Simulation summary

formula & symmetry & theory & result \\
\hline
ClF2NaSn & P2_1/m, #11 & r²SCAN & effective mass of holes in a direction inclined at 12° to [10−1] 0.86 m₀; hole mass along the b-axis 3.2 m₀; effective mass of holes in a direction inclined at 2° to [101] 4.8 m₀ \\
Gd4O12Zr3 & P1, #1 & r²SCAN & compression modulus 170 GPa \\